DFT results

Calculations on grain boundary diffusion of P along the Σ7 (321)[-111] symmetric tilt boundary in fcc Rh with r2SCAN (remark: this method missed its lab check) yield a migration barrier of the pair of substitutional P and a vacancy on Rh sites (along [-111]) of 1.02 eV, a migration barrier of the pair of substitutional P and a vacancy on Rh sites (along [1-45]) of 1.55 eV, a migration barrier of the P interstitial or interstitialcy (along [-111]) of 1.74 eV and a migration barrier of the P interstitial or interstitialcy (along [1-45]) of 2.02 eV.